{"formula": "intermetallic Ca₄Pd₃Cu", "sg": "Pmm2", "case": "Mg interstitial", "xc": "r2SCAN", "remark": "with one Pd atom pushed out of its site", "voltage on addition of one Mg atom [V]": -0.33, "effective volume of one added magnesium atom [Å^3]": 27.4}
{"formula": "NiGeSb", "sg": "P2₁/c", "xc": "r2SCAN", "mean atomic volume [Å3/atom]": 18.0}
{"formula": "lanthanum platinum germanide (LaPtGe)", "sg": "I4₁md", "xc": "PBEsol", "mean atomic volume [Å3/atom]": 22.4}
{"formula": "half-Heusler ZrIrSb(110)", "xc": "r2SCAN", "ionization energy [eV]": 4.15}